Simulation summary

r²SCAN+rVV10 run on EtOH adsorbed on Ru(0001), with a quarter layer of O in hcp hollows (2×2), intact molecule, surface coverage 0.99 nm^-2 finished: net atoms-in-molecules (Bader) charge on the adsorbate = 0.07 e, adsorption-induced work function change = -0.95 eV
rev-vdW-DF2 run on O adatom on Rh(111) precovered with 10.2 O atoms per nm², surface cell area 1.57 nm² finished: net QTAIM charge on the adsorbate = -0.68 e, work function change upon adsorption, ΔΦ = 0.08 eV, highest-frequency harmonic mode of the adsorbate = 521 1/cm
r²SCAN+rVV10 run on RuCp2 adsorbed on α-cristobalite SiO2(101) with 4.9 F per nm², intact molecule, surface coverage 0.61 nm^-2 finished: net atoms-in-molecules (Bader) charge on the adsorbate = 0.03 e, ΔE_vac on adsorption = -0.15 eV
rev-vdW-DF2 run on Mo(PF2)(PF3)* on Mo(110) (remark: some starts fell apart, so it may be short-lived) finished: net QTAIM charge on the adsorbate = -0.99 e, change in work function due to adsorption of one adsorbate per 1.12 nm² = 0.25 eV, highest-frequency harmonic mode of the adsorbate = 785 1/cm